First-principles data

At the DD-r²SCAN level, the Va_Al–Va_N center in AlN (total magnetic moment 0 μB for q = 0 and 1 μB for q = -1) shows a generalized coordinate change ΔQ, charge states 0/-1 of 3.16 amu^½ Å and a largest atom displacement on changing charge state, 0/-1 of 0.43 Å.

At the HISS level, F on O's site next to interstitial H in alpha-Al2O3 in R-3c (net spin 1 μB at charge +1 and 0 μB at charge 0) (remark: one charge is never the lowest (negative U)) shows a generalized coordinate change ΔQ, charge states +1/0 of 4.15 amu^½ Å and a largest atom displacement on changing charge state, +1/0 of 1.19 Å.

At the DD-r²SCAN level, the N_C–H_i center in cubic diamond (C) (total magnetic moment 1 μB for q = +1 and 0 μB for q = 0) shows a generalized coordinate change ΔQ, charge states +1/0 of 0.62 amu^½ Å and a largest atom displacement on changing charge state, +1/0 of 0.13 Å.

According to r²SCAN, the F_C–Va_C center in 4H-SiC in No. 186 (C(k) and C(k) sites, total magnetization 0 μ_B (q = +1) and 1 μ_B (q = 0), metastable structure at q = +1) has a generalized coordinate change ΔQ, charge states +1/0 of 3.20 amu^½ Å and a largest atom displacement on changing charge state, +1/0 of 0.63 Å.

At the HISS level, the F_O–Li_Zn center in monoclinic InGaZnO4 in No. 10 (ordered cation arrangement, at the O site with 3 In and 1 Zn nearest neighbours, mean distance 2.12 Å, net magnetization 1 μB in charge state +1 and 0 μB in charge state 0, metastable structure in charge state +1) shows a generalized coordinate change ΔQ, charge states +1/0 of 2.97 amu^½ Å and a largest atom displacement on changing charge state, +1/0 of 0.16 Å.

According to r²SCAN, the Ge_Si–S_Si center in Si (total magnetic moment 1 μB for q = +1 and 0 μB for q = 0) has a generalized coordinate change ΔQ, charge states +1/0 of 0.83 amu^½ Å and a largest atom displacement on changing charge state, +1/0 of 0.08 Å.

At the HSE06 level, the Li_Ga–Mg_Ga center in GaN (total magnetic moment 1 μB for q = 0 and 2 μB for q = -1, metastable configuration at q = -1) shows a generalized coordinate change ΔQ, charge states 0/-1 of 3.39 amu^½ Å and a largest atom displacement on changing charge state, 0/-1 of 0.32 Å.